According to rev-vdW-DF2, HfS2Cl2 (space group C2/m) has a theoretical minimum direct band gap of 1.558 eV.